Simulation summary

Formula; Method; Remark; Material density [g/cm3]
La0.75Hf0.25O1.625 glass; r²SCAN+rVV10; a learned potential made the glass; 7.00